Calculated properties

RbCsTe (space group No. 216), neutral Te vacancy (V_Te), 24 atoms per supercell by r2SCAN -> average outward movement of the atoms coordinating the defect site 0.092 Å, greatest distance moved by any host atom 0.200 Å
NiTiGe (space group No. 157), neutral Ge vacancy (V_Ge) (next to 3 Ni and 6 Ti), 27 atoms per supercell by r2SCAN -> average outward movement of the atoms coordinating the defect site -0.135 Å, greatest distance moved by any host atom 0.238 Å
sodalite-type ZnO, neutral O vacancy (V_O), 24 atoms per supercell by r2SCAN -> average outward movement of the atoms coordinating the defect site -0.189 Å, greatest distance moved by any host atom 0.196 Å
ordered Hf0.75Zr0.25Co (space group No. 166), neutral Hf vacancy (V_Hf) (site 1 of 2), 32 atoms per supercell by r2SCAN -> average outward movement of the atoms coordinating the defect site 0.116 Å, greatest distance moved by any host atom 0.153 Å
Li2CdGe (space group Fm-3m), neutral Cd-on-Li antisite, 32-atom cell by r2SCAN -> average outward movement of the atoms coordinating the defect site 0.129 Å, greatest distance moved by any host atom 0.154 Å
BiCu2KCl6 (space group No. 148), neutral K vacancy (V_K), 40 atoms per supercell by r2SCAN -> average outward movement of the atoms coordinating the defect site -0.075 Å, greatest distance moved by any host atom 0.145 Å
In3YN4 (space group No. 221), neutral In on the Y site (In_Y), 32 atoms per supercell by r2SCAN -> average outward movement of the atoms coordinating the defect site -0.042 Å, greatest distance moved by any host atom 0.042 Å
Mg3Pd12Ag (space group P4/mmm), neutral Mg vacancy (site 1 of 2), 32-atom cell by r2SCAN -> average outward movement of the atoms coordinating the defect site -0.045 Å, greatest distance moved by any host atom 0.101 Å
Al2CuPt (space group No. 225), neutral Pt on the Al site (Pt_Al), 32 atoms per supercell by r2SCAN -> average outward movement of the atoms coordinating the defect site 0.114 Å, greatest distance moved by any host atom 0.166 Å
GaCuLa (space group No. 157), neutral Ga vacancy (V_Ga), 27 atoms per supercell by r2SCAN -> average outward movement of the atoms coordinating the defect site 0.154 Å, greatest distance moved by any host atom 0.286 Å
WLiNa3O5 (space group No. 2), neutral O vacancy (V_O) (site 4 of 5), 40 atoms per supercell by HSE06 -> average outward movement of the atoms coordinating the defect site 0.033 Å, greatest distance moved by any host atom 0.180 Å
In2CuCo (space group No. 191), neutral Cu on the In site (Cu_In) (next to 6 Co), 36 atoms per supercell by r2SCAN -> average outward movement of the atoms coordinating the defect site -0.072 Å, greatest distance moved by any host atom 0.072 Å
GaRh2V (space group No. 123), neutral vanadium on the Ga site, 32 atoms per supercell by r2SCAN -> average outward movement of the atoms coordinating the defect site -0.021 Å, greatest distance moved by any host atom 0.027 Å
ordered Cd0.5Hg0.375Zn0.125S (space group No. 6), neutral Hg on the Cd site (Hg_Cd) (site 3 of 4), 32 atoms per supercell by r2SCAN -> average outward movement of the atoms coordinating the defect site 0.020 Å, greatest distance moved by any host atom 0.028 Å
Lu2Ti2O7 (space group C2/m), neutral O vacancy (3-fold site), 33-atom cell by HSE06 -> average outward movement of the atoms coordinating the defect site 0.022 Å, greatest distance moved by any host atom 0.110 Å
Ag4Au5 (space group No. 139), neutral Ag vacancy (V_Ag), 27 atoms per supercell by r2SCAN -> average outward movement of the atoms coordinating the defect site -0.041 Å, greatest distance moved by any host atom 0.067 Å